With r²SCAN, we obtain for SrMg2AuSi in I4mm an interband imaginary permittivity ε″ at 0.5 eV of 23, an interband imaginary permittivity ε″ at 0.75 eV of 11, an interband imaginary permittivity ε″ at 1 eV of 6.7, an interband imaginary permittivity ε″ at 1.25 eV of 7.9, an interband imaginary permittivity ε″ at 1.5 eV of 13 and an interband imaginary permittivity ε″ at 2 eV of 22.